Computed values

crystal & system & theory & remark & O 1s binding energy shift in the initial-state approximation, relative to the O mean in the pristine film [eV] & change in the atom's initial-state O 1s binding energy on introducing the defect [eV] \\
\hline
a-InGaZnO$_{4}$ (low density, 4.75 g/cc) & O atom (bonded to 1 In and 2 Ga; 3.76 Å from the defect) at interstitial H (charge +1; as a hydroxyl; nearest metals In at 2.5 Å, In at 2.5 Å, Zn at 2.6 Å, In at 2.7 Å and In at 2.7 Å) & DFT-r2SCAN & not checked against measurements; a learned potential made the glass; without the cell's charged background, about 0.2 eV higher per unit of positive charge; with the core hole its sign may differ & 0.82 & 0.16 \\